DFT results

1. palladium silicide (P6̄2m), substitutional magnesium impurity at the silicon site, lowest-energy inequivalent site, rich limits bounded by the elemental phases or spontaneous vacancy formation, competing compounds not considered: RPBE on r2SCAN geometries (remark: not checked against measurements) Mg impurity formation energy in the Pd-rich limit, referenced to bulk Mg -1.86 eV, Mg impurity formation energy in the Si-rich limit, referenced to bulk Mg 0.12 eV
2. Na₂Si₂O₅ (amorphous), one He atom, lowest-energy site in one cell, centered 2.51 Å from the nearest atom of the pristine glass, shortest contact He–Na 2.54 Å: PBE0-D3(BJ) on r2SCAN+rVV10 geometries (remark: not checked against measurements; a learned potential made the glass) E(host + dissolved gas) − E(host) − E(free gas) -0.02 eV